DFT results

With r2SCAN, we obtain for Mg2B2C [C2/m] (remark: doubtful: the cell and its end members may not have kept one structure) a mixing enthalpy with respect to C2/m Mg₂C₃ and C2/m Mg₂B₃ of -102.5 meV per atom.